[r²SCAN] Ba1 Mo1 O6 Sn1 (P-1): mass density = 5.52 g/cm3, formation energy ΔEcp relative to the most competing phases = 65 meV/atom, cohesive energy of the solid = 5.51 eV/atom
[r²SCAN+rVV10] Ba1 F5 Tl1 (C2/c): mass density = 7.12 g/cm3, formation energy ΔEcp relative to the most competing phases = -3 meV/atom, cohesive energy of the solid = 4.34 eV/atom
[r²SCAN+rVV10] Sc2 Se5 Sn1 (C2/m): mass density = 4.94 g/cm3, cohesive energy of the solid = 4.48 eV/atom
[r²SCAN+rVV10] Al1 H1 Li1 O1 (P6_3/mmc): mass density = 2.37 g/cm3, formation energy ΔEcp relative to the most competing phases = 244 meV/atom, cohesive energy of the solid = 4.05 eV/atom
[PBEsol] Fe6 Mo1 Ti2 (R-3m): mass density = 8.18 g/cm3, formation energy ΔEcp relative to the most competing phases = 15 meV/atom, density of states at the Fermi energy = 1.23 per eV per atom
[r²SCAN] Al1 Cd1 F7 Sr1 (C2/c): mass density = 4.77 g/cm3, formation energy ΔEcp relative to the most competing phases = 17 meV/atom, cohesive energy of the solid = 4.83 eV/atom
[r²SCAN] Cu3 Mo1 O3 (I4/mmm): mass density = 6.17 g/cm3, formation energy ΔEcp relative to the most competing phases = 143 meV/atom, cohesive energy of the solid = 4.74 eV/atom, density of states at the Fermi energy = 0.24 per eV per atom
[r²SCAN+U+rVV10] Bi2 Co1 Cu1 O6 (C2/c): mass density = 8.57 g/cm3, formation energy ΔEcp relative to the most competing phases = 105 meV/atom